BEEF-vdW, on RPBE's structures run on Nb2N3 in Pnma, (100) surface, slab: large finished: adsorption energy of O by BEEF-vdW = 0.50 eV
BEEF-vdW, on RPBE's structures run on NbIr3 in P63/mmc, (0001) surface, slab: large finished: adsorption energy of O by BEEF-vdW = -0.45 eV, adsorption energy of CO by BEEF-vdW = -2.05 eV, adsorption energy of O less that of CO by BEEF-vdW = 1.60 eV